Simulation summary

formula & space group & system & functional & remark & result & experiment \\
\hline
HfGeO4 & I41/a & Mg substituting for Hf, 1 in 4 & DFT (PBEsol) & - & total spin magnetic moment of the cell 2 Bohr magnetons; largest local magnetic moment (spin contribution) 0.180 Bohr magnetons & - \\
La2Sn2O7 & Fd-3m & Si substituting for Sn, 1 in 8 & DFT (r2SCAN) & - & substitution energy E$_{sub}$ -1.52 eV & - \\
Ba$_{3}$Ge$_{2}$Te$_{6}$ & I4/mmm, tetragonal & neutral Ba$_\text{i}$, pure-element reservoirs, 33-atom supercell & MS-B86bl & doubtful: it includes the strain energy of another functional's geometry & formation enthalpy -1.58 eV & - \\
ZrTaC2 & P3m1 & neutral Zr vacancy (site 3 of 3), 36-atom cell & DFT (r2SCAN) & - & density of electronic states g(E) within roughly 0.4 eV on either side of the Fermi level 0.241 states/eV per atom & - \\
VCr$_{3}$Fe$_{5}$ & Imm2, orthorhombic & - & MACE-MPA-0 (machine-learned potential) & - & bulk modulus B$_{0}$ 169 GPa & - \\
FeAl$_{2}$B$_{2}$ & P4/mbm, tetragonal & Ge$_\text{Al}$, on 1 of 16 sublattice sites & rMS-RPBEl & doubtful: it includes the strain energy of another functional's geometry & substitution energy E$_{sub}$ 1.74 eV & - \\
Ag$_{5}$In$_{3}$ & Cmmm, orthorhombic & Pt$_\text{Ag}$ (site 1 of 3), on 1 of 20 sublattice sites & optB88-vdW & - & density of electronic states g(E) within roughly 0.4 eV on either side of the Fermi level 0.325 states/eV per atom & - \\
FeRh$_{4}$Si$_{2}$ & R$\bar{3}$m, rhombohedral & (0001) slab, thickness t = 13.3 Å & PET-OMat-S (machine-learned potential) & - & γ$_{surf}$ 1.70 J/m² & - \\
ordered In$_{0.5}$Ga$_{0.25}$Al$_{0.25}$N & Amm2, orthorhombic & neutral V$_\text{In}$, pure-element reservoirs, 32-atom supercell & BEEF-vdW & doubtful: it includes the strain energy of another functional's geometry & formation enthalpy 5.06 eV & - \\
WNiAl & Cmmm, orthorhombic & (010) slab, thickness t = 14.7 Å & DFT (PBEsol) & - & density of electronic states g(E) within roughly 0.2 eV on either side of the Fermi level 0.932 states/eV per atom & - \\
CaZnIn$_{4}$ & Cmcm, orthorhombic & (110) slab, thickness t = 8.6 Å & HISS & - & calculated bandgap energy 0.00 eV & - \\
CuMoO$_{4}$-III & P$\bar{1}$, triclinic & Mg$_\text{Cu}$, on 1 of 4 sublattice sites & DFT (r2SCAN) & not the ground state & substitution energy E$_{sub}$ -4.90 eV & - \\
MgPt$_{3}$ & Cmmm, orthorhombic & neutral Mg$_\text{Pt}$ (next to 4 Mg and 8 Pt), 32-atom supercell & DFT (PBEsol) & - & density of electronic states g(E) within roughly 0.4 eV on either side of the Fermi level 0.582 states/eV per atom & - \\
Ba5Al5Sn & P-6m2 & Bi substituting for Sn, 1 in 4 & WC & - & density of electronic states g(E) within roughly 0.4 eV on either side of the Fermi level 0.414 states/eV per atom & - \\
VMn$_{2}$Ga & Fm$\bar{3}$m, cubic & - & r2SCAN+rVV10 & doubtful & magnetization M 1.09 μB per atom & saturation moment per atom = 0.47 μB (L21, at 4.2 or 5 K) \\
V3Ni & Pm-3n & In substituting for Ni, 1 in 8 & r2SCAN+rVV10 & - & density of electronic states g(E) within roughly 0.4 eV on either side of the Fermi level 1.260 states/eV per atom & - \\